Crystal & Space group & System & Theory & Remark & Result \\
\hline
aluminium nitride & - & substitutional Mn on the Al site (Mn_Al), neutral, 4 unpaired electrons & PBEsol & sensitive to a small gap between the defect's levels & Mn–N stretching force constant for the nearest N atom 9.9 eV/Å²; Mn–N stretching force constant for the 2nd to 4th nearest N atoms 5.9 eV/Å² \\
beta-trisilicon tetranitride & No. 176 & substitutional C on the Si site (C_Si), neutral, 1e20 defects/cm³, 300 K, relaxation-time approximation & PBEsol (partly with r²SCAN force constants) + T-matrix and Boltzmann transport & the same calculation in r2SCAN missed its lab check; this method makes the pure crystal's conductivity far too high & ν at 50% cumulative κL 4.2 THz; phonon mean free path Λ corresponding to a normalized cumulative thermal conductivity of 50% 250 nm \\